Calculated properties

PBEsol on HSE06 geometries run on hexagonal lanthana, (V_O + Zr_La) complex, charge +2, spin 1/2, on the O site with 4 La at a mean 2.39 Å, about C3v symmetry, nucleus: Zr with 6 O at 2.14 to 2.18 Å, part of the defect, 4.04 Å from the atom with the most spin (remark: hardly checked against measurements for such a metal; the isotropic part is numerically unsure by about 3 MHz; the isotropic part lacks core polarization) finished: isotropic ⁹¹Zr hyperfine coupling a = 0.06 MHz
r²SCAN run on Mn-substituted SiGe (F-43m, Ge-site dopant fraction 6.25%, dopant concentration 1.5×10²¹ cm⁻³), non-SOC calculation, ordered alloy host at its undoped r2SCAN lattice constants, periodic neutral impurity array (remark: not checked against measurements; its carriers are neither clearly free nor bound) finished: shift on doping of the lowest level into which the conduction band edge splits (minority spin) = -0.138 eV, spectral weight of the lowest level into which the conduction band edge splits (minority spin) = 68 %, shift on doping of the second-lowest level into which the conduction band edge splits (minority spin) = 0.659 eV, spectral weight of the second-lowest level into which the conduction band edge splits (minority spin) = 17 %
optB88-vdW//rev-vdW-DF2 run on reaction Zr(N(CH3)2)4(g) + 7 AlH3(N(CH3)3)(g) → ZrAl3(s) + 4 AlH2(N(CH3)2)(g) + 7 N(CH3)3(g) + 13/2 H2(g) (remark: this method missed its lab check, putting depositions too far uphill) finished: electronic reaction energy = 2.69 eV, reaction free energy with each gas at 1 bar (200 °C) = -3.44 eV, reaction free energy with each gas at 1 bar (300 °C) = -4.61 eV, reaction free energy with each gas at 1 bar (400 °C) = -5.79 eV
RPBE run on a 4-atom Re cluster on Ta(110), unreacted with the surface (remark: the same calculation in r2SCAN+rVV10 missed its lab check) finished: energy of the heaped or upright form less the flat-lying form = 1.95 eV
r2SCAN molecular dynamics run on aminated monoclinic HfO2(001), with 3.8 bridging NH2 and 3.8 bridging OH per nm², then modified (added HF: 0.9 per nm²), recoil ejection of Hf(NH3) from the surface, 19.27 eV kick of the Hf(NH₃) group as a whole away from the surface along its normal, attached through 5 Hf-O and 1 Hf-F bonds, Hf 2.72 Å below the topmost atom, 1.06 nm² cell at 0 K, one trajectory, fragment = kicked atoms with any co-departing ligands, minus dropped ones (remark: may be off, as the trajectory didn't conserve energy well) finished: kinetic energy of the departing fragment along the normal (at 11.8 fs) = 17.52 eV, kinetic energy of the departing fragment along the normal (at 25.3 fs) = 14.35 eV, kinetic energy of the departing fragment along the normal (at 38.8 fs) = 11.27 eV, kinetic energy of the departing fragment along the normal (at 55.3 fs) = 7.99 eV, kinetic energy of the departing fragment along the normal (at 74.8 fs) = 5.25 eV, kinetic energy of the departing fragment along the normal (at 98.8 fs) = 3.24 eV
r2SCAN+rVV10 run on amorphous SiO₂ with free OH (rearranged, 4.1 HF adsorbed per nm²), surface area of 1.45 nm² per cell (remark: a rebuilt layer, which a real surface needn't reach; one patch of a glass that a learned potential made) finished: number of broken back bonds in the cell = 9
PBEsol run on bare buckled-dimer Ge(100)-p(2×2) surface, band of the rock of CH3 bonded to Si (mixed with the antisymmetric Si-C stretch of CH3 bonded to Si; the 2nd highest in wavenumber of 3 such; 2 modes per cell) at the reacting site after the step SiMe3(NMe2) → SiMe3* + NMe2*, in-plane cell area of 1.3 nm² (remark: the product may have lower forms) finished: harmonic wavenumber (intensity-weighted mean) = 722 cm-1
DD-RSH-CAM run on ZnMgSe₂ (space group P-4m2), Ta_Mg center, alloy with an ordered atomic arrangement (remark: spin-orbit coupling matters here, and is left out; less sure for a partly filled d or f shell; a charge may not be stable) finished: transition level above valence band (0/-1) = 3.73 eV, transition level below conduction band (0/-1) = 0.02 eV
RPBE run on PtSi (space group Pnma), Cl on Si's site (remark: not checked against measurements; the crystal distorts easily, so it may depend on the cell) finished: formation energy relative to that of Cl's most stable site (extreme Si-rich limit, where a native defect costs no energy) = 0.27 eV
PBEsol on r2SCAN+rVV10 geometries run on freestanding GeO₂ thin film with (100) surfaces and 6 cation layers derived from the orthorhombic α-PbO₂-type structure (Pbcn), 3 adsorbed H₂O per face per 25 Å² surface unit cell, indices based on a 4.3 × 5.3 × 4.8 Å unit cell (remark: not checked against measurements; some molecules are loosely bound and turn easily; sensitive to the arrangement of H) finished: magnitude of the difference between its faces' vacuum levels = 0.09 eV
r2SCAN-D4/SMD//B3LYP-D4 run on aqueous scission of the silicon–oxygen bond in Si(OSiH₃)₂F-OSiH₃ (a molecular model for SiO₂) by H₃PO₄ in the presence of H₃O⁺, associative route in 1 M pre-associated etchant with 3 extra explicit solvent waters (remark: this method missed its lab check) finished: Gibbs energy of the reactant complex relative to the separated reactants (25 °C) = 30.9 kJ/mol, Gibbs energy of the first transition state relative to the separated reactants (Si-O forms, 25 °C) = 66.6 kJ/mol, Gibbs energy of the first intermediate relative to the separated reactants (adduct, 25 °C) = 53.8 kJ/mol, Gibbs energy of the second transition state relative to the separated reactants (H transfer, 25 °C) = 59.3 kJ/mol, Gibbs energy of the third transition state relative to the separated reactants (Si-O breaks, 25 °C) = 70.4 kJ/mol
r²SCAN run on amorphous In-Ga oxide (In:Ga = 2:1), O atom (of those within 4 Å) whose 1s level changes most at interstitial H (charge -1) (remark: such values missed their lab check; a learned potential made the glass; some sites aren't minima in HSE06; some sites include a lasting rearrangement of the glass; most sites probably have a lower form) finished: size of the quadrupole coupling C_Q of ¹⁷O (mean over the 6 sites where it's bonded to 3 In) = 5.65 MHz, size of the quadrupole coupling C_Q of ¹⁷O (mean over the 6 sites where it's bonded to 3 In and 1 Ga) = 2.34 MHz, size of the quadrupole coupling C_Q of ¹⁷O (mean over the 4 sites where it's bonded to 4 In) = 2.85 MHz
r2SCAN on HSE06 geometries run on wurtzite aluminum nitride, (Mg_Al + Ca_Al) complex, charge +1, spin 3/2, about Cs symmetry, nucleus: Ca with 5 N at 2.20 to 2.75 Å, part of the defect, 2.2 Å from the atom with the most spin (remark: a state with opposed spins is lower; the ground state is unsure) finished: quadrupole coupling eQVzz/h of ⁴³Ca = 3.36 MHz, net spin on the atom (in its Voronoi cell) = 0.132 electrons
HSE06 ΔSCF on r2SCAN geometries run on amorphous InGaZnO_x (In/Ga/Zn molar ratio 1/1/2), nearest metal to an H on metal at an O vacancy holding two H (charge +2) (remark: not checked against measurements; a learned potential made the glass; some sites include a lasting rearrangement of the glass) finished: scatter (1σ) of the core-level Zn 2p binding-energy shift (over 6 sites where that is Zn) = 0.21 eV
HSE06 run on α-Al2O3 (space group R-3c), Y on Al's site next to Zr on Al's site, charge 0, spin 1/2, about C3 symmetry, nucleus: Al with 6 O at 1.82 to 1.99 Å, 2.91 Å from the atom with the most spin, mean of 3 alike finished: quadrupole coupling eQVzz/h of ²⁷Al = 3.63 MHz, field-gradient asymmetry η = 0.50, net spin on the atom (in its Voronoi cell) = 0.002 electrons, net s spin on the atom (in its PAW sphere) = 0.001 electrons, net d spin on the atom (in its PAW sphere) = 0.001 electrons
r²SCAN run on m-phase HfO₂ (P21/c) containing yttrium at 6.25% and tantalum at 6.25% of all cations, coherent with the (001) plane of the polar phase at 0% biaxial strain, in its own most stable orientation, one SQS supercell (Hf₂₈Y₂Ta₂O₆₄) (remark: not checked against measurements) finished: calculated band gap (counting any defect levels) = 4.17 eV
r2SCAN+rVV10 run on scandium-doped ZrO₂ in the polar Pca2_1 phase, Sc on 12.5% of cation sites with compensating V_O on 3.12% of O sites, (111) film, 0% biaxial strain, Zr₂₈Sc₄O₆₂ SQS cell, homogeneous polarization switching via the tetragonal phase (remark: the polar phase is strongly distorted) finished: volume per cation site (at the transition state) = 33.73 Å³, calculated band gap (at the transition state) = 4.22 eV
PBEsol ΔSCF on r2SCAN geometries run on HZO (space group Pc), (Ta_Hf + Si_Hf) complex, polar orthorhombic phase, Hf and Zr in alternate (001) planes, charge -1, atom: O with 1 Ta at 1.93 Å, 2 Zr at 2.12 to 2.22 Å and 1 O at 2.44 Å, 1.9 Å from the defect (remark: such values missed their lab check) finished: core-level O 1s binding-energy shift (relative to the same site in the perfect crystal) = -0.61 eV, core-level O 1s binding-energy shift (relative to the mean over O's sites in the perfect crystal) = -0.38 eV
PBEsol on HSE06 geometries run on magnesia (space group Fm-3m), (Hᵢ + Na_Mg) complex, charge -1, spin 1/2, about C3v symmetry, nucleus: Mg with 1 H at 1.86 Å and 6 O at 2.09 to 2.19 Å, 1.86 Å from the atom with the most spin, mean of 3 alike (remark: this charge is never the stable one) finished: net spin on the atom (in its Voronoi cell) = 0.003 electrons
transition-state theory on RPBE//r2SCAN+rVV10 run on bare anatase TiO2(001), etch step CH2F2(g) → CH2 (on 2 O) + 2 F (each on 1 Ti), with the surface's Ti-O and Ti-O parted (CH2F2 breaking its C-F bond), 1.28 nm² cell (remark: not checked against measurements; the surface is metastable, as it has a lower form) finished: log10 of the rate of crossing the barrier in s⁻¹ (from the gas at 1 Torr, per free site, 25 °C) = -13.1, log10 of the rate of crossing the barrier in s⁻¹ (from the gas at 1 Torr, per free site, 250 °C) = -7.1, log10 of the rate of crossing the barrier in s⁻¹ (from the gas at 1 Torr, per free site, 600 °C) = -3.7
r2SCAN on HSE06 geometries run on 4H-SiC (space group P63mc), Sc on Si's site next to Ti on Si's site, 4H polytype, charge 0, spin 1/2, on the quasi-cubic site of Si and the quasi-cubic site of Si, about C1 symmetry, nucleus: C with 4 Si at 1.87 to 1.90 Å, 2.8 Å from the atom with the most spin, the higher in isotropic coupling's size of 2 such (remark: in a test radical the isotropic part was over 25% off the all-electron value) finished: isotropic ¹³C hyperfine coupling a = 18.9 MHz, axial ¹³C hyperfine coupling b (A∥ = a + 2b) = 8.29 MHz
DD-RSH-CAM run on Al₃InP₄ (space group P-43m), Sc_In center, alloy with an ordered atomic arrangement finished: distance from the Sc atom to its nearest neighbour, P (charge 0) = 2.51 Å, displacement of the Sc atom from the lattice site (charge 0) = 0.01 Å
transition-state theory on RPBE with r2SCAN+rVV10's prefactor run on a single H adatom on bare TaC(100) (remark: the same calculation in r2SCAN+rVV10 missed its lab check on barriers) finished: rate per path of hopping in the easiest direction (25 °C) = 7.3 s⁻¹, rate per path of hopping in the easiest direction (100 °C) = 2100 s⁻¹, rate per path of hopping in the easiest direction (250 °C) = 1.3e+06 s⁻¹, rate per path of hopping in the easiest direction (400 °C) = 4.7e+07 s⁻¹
r²SCAN run on MoSi₂ (C11b), (103)[010] symmetric tilt GB, Mn on Mo site, segregation site: most open Mo, boundary area per solute atom = 0.99 nm² (remark: not checked against measurements) finished: segregation energy from a substitutional site in bulk MoSi2 (negative if bound) = -0.26 eV
ωB97M-V/C-PCM//B3LYP-D4 run on the aqueous cleavage of the Hf-N bond of Hf(NH2)3-NHHf(NH2)3 (a cluster model of a nitrogen-rich nitride of Hf) by H2O2 (keeping its O-O bond), 3 further explicit waters, etchant at 1 mol/L, a path on which the metal first binds the new group (remark: this method missed its lab check; in ωB97M-V/SMD it lies below a neighboring minimum, so is no barrier from that side; includes the metal's uptake of water; the metal may hold too few waters; forms with a further bridge, which can be much lower, were left out) finished: Gibbs energy of the first transition state relative to the separated reactants (Hf-O forms, 25 °C) = -301.7 kJ/mol
HSE06 on r2SCAN+rVV10 geometries run on layered hexagonal (held flat) AlN with Ca on 12.5% of the cation sites and Sn on 12.5% of the cation sites, stress-free, one quasi-random Al36Ca6Sn6N48 cell (remark: this method missed its lab check) finished: calculated band gap (counting any defect levels) = 2.47 eV
a mean-field microkinetic model on optB88-vdW//rev-vdW-DF2 (worse than guessing on published processes) run on thermal ALD of RhAl on Al/Rh-terminated RhAl(110) from [RhCl(PF3)2]2, then Al(CH3)2Cl, then H2, doses: 10 Pa for 2 s then 100 Pa for 10 s then 100 Pa for 10 s, with 5 s purges (remark: this model missed its lab check; growth from the precursor alone may be false; unlimited, CVD-like growth from an endless supply of gas, with solid Rh2P favoured) finished: net Al growth per cycle (300 °C) = 37 atoms/nm², net Rh growth per cycle (300 °C) = 37 atoms/nm²
HISS run on interstitial hydrogen near the interface between HfSiO₄ and Si(001), 0.6 Å into the Si from interface 1, the upper (001) face of Si against HfSiO4, bonded to 1 O at charge +1, bonded to 2 Hf at charge -1, Fermi level at the VBM of Si, against H2 molecules (remark: one site in one model; its depth differs with its charge; not checked against measurements) finished: formation energy (charge +1) = -0.61 eV, formation energy (charge -1) = 2.10 eV
r2SCAN+rVV10 run on lutetium-doped ZrO₂ in the polar Pca2_1 phase, Lu on 6.25% of cation sites with compensating V_O on 1.56% of O sites, coherent with the (111) plane of the polar phase at 0% biaxial strain, in its own most stable orientation, one SQS supercell (Zr₃₀Lu₂O₆₃) finished: effective coordination number of Lu = 6.3, mean bond length of Lu = 2.219 Å, effective coordination number of Zr = 6.7, mean bond length of Zr = 2.144 Å, effective coordination number of O = 3.4, mean bond length of O = 2.146 Å
PBEsol run on isolated Zn adatom at a close-packed step edge of Nb(110) finished: distance to the nearest Nb atom (at the step's foot) = 2.59 Å, Bader charge (at the step's foot) = -0.35 e, magnitude of its Hirshfeld spin moment (at the step's foot) = 0.00 μB
PBEsol run on β-Si₃N₄(0001) (NH₂: 6.0 nm⁻², NH: 6.0 nm⁻²), band of the bend of NH bonded to two Si (mixed with the antisymmetric Si-N stretch of NH bonded to two Si; the higher in wavenumber of 2 such; 2 modes per cell) at the reacting site after the step N-H* + HfCl4 → N-HfCl3* + HCl, in-plane cell area of 1.5 nm² (remark: not checked against measurements; the product may have lower forms) finished: infrared intensity (per cell, field normal to the surface) = 21 km/mol
PBE0-D3(BJ)/SMD//B3LYP-D4 run on the aqueous cleavage of the Si-O bond of SiF3-OHf(OH)3 (a cluster model of a silicate of Hf) by HF, 3 further explicit waters, etchant at 1 mol/L, associative path (remark: this method missed its lab check; the metal has fewer neighbors than in many solids, so may react far more easily than its film; the metal may hold too few waters; forms with a further bridge, which can be much lower, were left out) finished: Gibbs energy barrier at 25 °C (largest rise from the reactants or any minimum reached first) = 39.0 kJ/mol, log10 of the Eyring rate per bond in s⁻¹ (25 °C, 1 mol/L of etchant) = 6.0